Simulation summary

With B3LYP-D4/C-PCM, we obtain for the first transition state in the aqueous oxidation of the Si-H bond of Si(SiH3)3-H (a cluster model of silicon) by HO2⁻ (3 further explicit waters, etchant at 1 mol/L, multistep oxidation; at this point: Si-O forms) an internuclear distance of the scissile Si–H bond to the leaving group of 1.544 Å, an imaginary frequency magnitude of 73 cm-1, an interatomic distance r(Si-O) for the developing bond of 2.207 Å and an angle between the forming bond and the leaving-group bond of 177 deg. Calculations on polar orthorhombic (Pca21) HfO2 with La on 12.5% of the cation sites and Ta on 12.5% of the cation sites (stress-free, one quasi-random Hf24La4Ta4O64 cell, lowest unconstrained path found for polarization reversal in 32 formula units) with LDA (remark: not checked against measurements; the polar phase is strongly distorted; the saddle is unconfirmed) yield a polarisation switching barrier of 11.7 meV per formula unit.